Formula & Space group & System & Functional & Result \\
\hline
ZrAu$_{2}$ & Cmmm, #65 & - & PET-OMat-S (machine-learned potential) & formation energy -0.6 eV per atom \\
ScIn2SiS2 & C2/c & at 2 GPa & DFT-PBEsol & density of states within about 0.4 eV of the Fermi level 0.292 states/eV per atom \\